Q: What does vdW-DF-cx give for a (100) slab of Au8Zn2Sn [#12] (21.2 Å film)?
A: The work function is 4.91 eV.

Q: What does r²SCAN give for Mg3Pd2In [#123]?
A: The density of states within about 0.2 eV of the Fermi level is 0.308 states/eV per atom.

Task: estimate the LDA+SOC result for substitutional Na on the Pd site in B2 PdAl [#221] (1 in 16).
Answer: density of states within about 0.4 eV of the Fermi level 0.326 states/eV per atom

Q: What does HISS give for a (010) slab of Cs2Sb [#62] (9.5 Å film) (remark: doubtful: the gap is so narrow that the bands may be crossed or inverted)?
A: The computed smallest direct gap is 0.172 eV.

Task: estimate the PBEsol result for Cd4FeOSe4 [#82].
Answer: formation energy -0.50 eV per atom

Task: estimate the r²SCAN result for a (010) slab of ZnAl3 [#12] (8.4 Å film).
Answer: surface energy 0.99 J/m²

Q: What does HSE06 give for a neutral Ga antisite on the Au site (site 2 of 3) in La2Au4Ga3Sb [#115] (30-atom cell)?
A: The density of states within about 0.4 eV of the Fermi level is 0.355 states/eV per atom.

Q: What does r²SCAN give for Ti substituting for W in TaW2 [I4/mmm] (1 in 18)?
A: The lattice constant a is 3.198 Å, the lattice constant c is 9.669 Å, the mean distance from the doped site to its 8 nearest neighbours is 2.785 Å and the change in volume per atom is 0.113 %.

Q: What does r²SCAN+rVV10 give for MoNi5 [P-62m]?
A: The density of states within about 0.2 eV of the Fermi level is 1.097 states/eV per atom.

Q: What does PBEsol give for a (0001) slab of MgGa2 [#194] (10.2 Å film)?
A: The computed band gap is 0.00 eV.

Task: estimate the HSE06 result for a (10-10) slab of CaCu2Si [#194] (7.0 Å film) (remark: doubtful).
Answer: density of states within about 0.2 eV of the Fermi level 0.157 states/eV per atom

Task: estimate the HSE06 result for Mg4IrPdIn2 [#187].
Answer: computed band gap 0.00 eV